Calculations on rhombohedral Ge$_{4}$Ti$_{6}$Y [R-3m] with r²SCAN yield an incompressibility of 115 GPa.
With r2SCAN+rVV10, we obtain for triclinic C$_{5}$H$_{15}$B$_{10}$IO$_{2}$ [P-1] a formation enthalpy of -0.23 eV/atom.
With r²SCAN, we obtain for La2PtSn3 [Pmm2] an average interband ε₂ between 800 and 2500 nm of 32.
With r2SCAN+rVV10, we obtain for C10H8N4O2 [P21/c] a V$_{zz}$(O) of 15.8 ×10²¹ V/m², an O quadrupolar asymmetry parameter η$_{Q}$ of 0.27, a magnitude of e²qQ/h at the O site of 9.78 MHz and a highest O NQR frequency of 2.89 MHz.
Calculations on K3CeBi3S8 [R-3m] with HSE06 yield a computed band gap E$_{g}$ of 2.24 eV.
With r²SCAN, we obtain for NaMg4Pd5 [P4/mmm] a plasma energy ħω_p of 5.85 eV, a Fermi-surface rms average of v$_{F}$ of 9.02 ×10⁵ m/s, a ρ$_{0λ}$ product of 14.2 ×10⁻¹⁶ Ω m², a minimum plasma energy ħω_p of 5.42 eV, a highest plasma frequency ω$_{p}$ in any direction of 6.05 eV and a figure of merit ρλ along the optimal transport axis of 13.2 ×10⁻¹⁶ Ω m².
Calculations on tetragonal CdMgTe$_{2}$ [I-42d] with r2SCAN+rVV10 shifted to the HSE06 gap yield a computed optical absorption onset relative to E$_{g}$ of 0.03 eV, a threshold energy for direct absorption of 10 per micrometer of 3.43 eV, a direct optical absorption coefficient α at λ = 589 nm of 0.00 per μm and a photovoltaic efficiency limit of a 0.5 μm film from direct optical transitions of 12.5 %.
With r²SCAN, we obtain for Ni5CuZn3 [P-62m] an unscreened Drude ħω_p of 5.24 eV, an unscreened plasma energy (minimum over polarisation directions) of 4.92 eV, a lowest plasmon energy of 13.38 eV, a plasmonic quality factor −ε$_{1}$/ε$_{2}$ at 633 nm of 0.59, an α$_{s}$ (opaque sample) of 36 % and a daylight transmittance of a 10 nm film of 31 %.
Calculations on tetragonal AlMgPd$_{14}$ [P4/mmm] with r²SCAN yield an unscreened Drude ħω_p of 4.81 eV, an unscreened plasma energy (minimum over polarisation directions) of 4.31 eV, a plasmonic quality factor −ε$_{1}$/ε$_{2}$ at 633 nm of 0.69, an α$_{s}$ (opaque sample) of 29 %, a daylight transmittance of a 10 nm film of 24 % and a width of the hyperbolic region of 0.00 eV.
With r²SCAN, we obtain for La2MgHfO6 [R-3] a closest Hf–O contact distance of 2.07 angstrom, a closest Mg–O contact distance of 2.08 angstrom and a closest La–O contact distance of 2.37 angstrom.
Calculations on Sr3Er2UAs6 [C2/m] with r2SCAN+rVV10 shifted to the HSE06 gap yield a refractive index n for 589 nm light polarised normal to (001) of 4.35, a real part of the refractive index for E ∥ a at 589 nm of 4.82 and a n (E ∥ b, λ = 589 nm) of 4.76.
Calculations on tetragonal Ni$_{3}$RuTi$_{8}$ [P4/mmm] with r²SCAN yield a closest Ti–Ni contact distance of 2.61 angstrom and a closest Ti–Ru contact distance of 2.63 angstrom.
Calculations on monoclinic CuGa$_{11}$La [C2/m] with r²SCAN yield an ε$_{2}$^inter(3 eV) of 14 and an ε$_{2}$^inter(5 eV) of 3.7.
With r²SCAN, we obtain for tetragonal HfP$_{2}$Sc$_{2}$ [P4/mbm] a magnitude of the Sc spin magnetic moment with spin-orbit coupling of 0.16 Bohr magnetons.
Calculations on tetragonal BaLaNiO$_{6}$Ru [I-4] with r2SCAN+U yield a computed direct gap E$_{g}$^dir of 1.40 eV.
Calculations on monoclinic B$_{3}$H$_{12}$N$_{2}$Rb [P2$_{1}$/c] with HSE06 yield a computed band gap E$_{g}$ of 7.51 eV.
Calculations on monoclinic Cr$_{2}$Cs$_{3}$HO$_{8}$ [C2/c] with HSE06 yield a computed band gap E$_{g}$ of 4.44 eV.
With r²SCAN, we obtain for monoclinic Li$_{2}$OS$_{2}$Ti [P2$_{1}$/c] a formation enthalpy of -1.93 eV/atom.
Calculations on cubic BaCl$_{8}$Rb$_{6}$ [Fm-3m] with HSE06 yield a computed band gap E$_{g}$ of 6.46 eV.
Calculations on trigonal Au$_{4}$BiLa$_{2}$Zn [P-3m1] with r²SCAN yield a shear modulus of 19.2 GPa, a Young's modulus E of 53.2 GPa, a negative ratio of transverse to axial strain of 0.39, a density ρ of 11.6 g/cm³, an inverse volume compressibility of 79.7 GPa and a Ranganathan–Ostoja-Starzewski anisotropy index of 1.0.
Calculations on tetragonal Ac$_{2}$INO [I-4m2] with r2SCAN+rVV10 yield an in-plane electron effective mass m*$_{ab}$ of 0.28 m₀ and an electron effective mass along c of 4.5 m₀.
Calculations on BiSn5Se7 [Cmcm] with r2SCAN+rVV10 yield a D(E$_{F}$) with spin-orbit interaction of 0.38 per eV per atom.
With r²SCAN, we obtain for LaMg4Pt2 [P42/mnm] an ε$_{2}$^inter(0.5 eV) of 61, an ε$_{2}$^inter(0.75 eV) of 43, an ε$_{2}$^inter(1 eV) of 39, an ε$_{2}$^inter(1.25 eV) of 33, an ε$_{2}$^inter(1.5 eV) of 25 and an ε$_{2}$^inter(2 eV) of 18.
With r2SCAN+rVV10, we obtain for monoclinic BaS$_{4}$SiSn [P2$_{1}$/m] an electron effective mass of 0.49 m₀.